DFT results

[r2SCAN meta-GGA] RbKO [Pnma]: net magnetic moment = 0.00 μB/atom
[DFT (PBEsol)] CsAgO2 [Cmcm]: net magnetic moment = 0.00 μB/atom
[r2SCAN meta-GGA] monoclinic mercury(II) tungstate (HgWO4) [C2/c]: net magnetic moment = 0.00 μB/atom
[r2SCAN meta-GGA] InHCl2 [Immm]: net magnetic moment = 0.00 μB/atom
[r2SCAN meta-GGA] monoclinic Ga5Ni4 [C2/m]: net magnetic moment = 0.00 μB/atom
[r2SCAN meta-GGA] perovskite OsSrO3 [Pnma]: net magnetic moment = 0.40 μB/atom
[r2SCAN+U] cubic potassium hexafluorocobaltate(III) (K3CoF6) [Fm-3m]: net magnetic moment = 0.00 μB/atom
[r2SCAN+rVV10] K4Hf3Se14 [C2/c]: net magnetic moment = 0.00 μB/atom
[r2SCAN+rVV10] cubic ScLiCs2Cl6 [Fm-3m]: net magnetic moment = 0.00 μB/atom
[r2SCAN+rVV10] Li2BC [R3m]: net magnetic moment = 0.00 μB/atom
[r2SCAN meta-GGA] tetragonal MoZrK2N4 [I-4]: net magnetic moment = 0.00 μB/atom
[DFT (PBE)] rhombohedral Rh3Sr2As [R-3m]: net magnetic moment = 0.00 μB/atom